Computed values

Calculations on YMoN3 (space group Ama2) with WC (remark: doubtful) yield an effective mass of electrons of 0.66 m_0.

With optPBE-vdW, we obtain for YInGaAlP4 (space group Pm) an effective mass of electrons of 0.16 m_0.

Calculations on Pb6SSeTe4 (space group P3m1) with LDA yield an effective mass of electrons of 0.11 m_0.

Calculations on BaO4I2 (space group Ccce) with PBEsol (remark: doubtful) yield an effective mass of electrons of 1.17 m_0.

Calculations on Cd2As3P (space group C2) with r2SCAN yield an effective mass of electrons of 0.25 m_0.

With r²SCAN-L, we obtain for Ba2LuPO6 (space group Fm-3m) an effective mass of electrons of 0.43 m_0.

With r2SCAN, we obtain for In2Si2S3O3 (space group P1) an effective mass of electrons of 0.53 m_0.

With optB86b-vdW, we obtain for MgZnPt2O6 (space group R3) an effective mass of electrons of 1.47 m_0.

Calculations on CsRb2AuC4N4 (space group Cc) with r²SCAN+D3(BJ)-ATM yield an effective mass of electrons of 2.31 m_0.

Calculations on NaPbIrH6 (space group P3m1) with rSCAN yield an effective mass of electrons of 0.65 m_0.

With LDA, we obtain for YAgS2 (space group C2/m) (remark: doubtful) an effective mass of electrons of 0.79 m_0.

With rVV10, we obtain for Al2SeSI2 (space group P-1) (remark: doubtful: it relaxed to a cell whose proportions differ from the given one's by over 8%) an effective mass of electrons of 0.48 m_0.

With PBEsol, we obtain for LuGa2N3 (space group Imm2) an effective mass of electrons of 0.23 m_0.

With rVV10, we obtain for AuGaSe2 (space group P1) (remark: doubtful) an effective mass of electrons of 0.36 m_0.

Calculations on CaZn3SSe3 (space group P3m1) with PBEsol yield an effective mass of electrons of 0.14 m_0.

Calculations on Rb2K2AuICl2 (space group P2/m) with WC yield an effective mass of electrons of 0.62 m_0.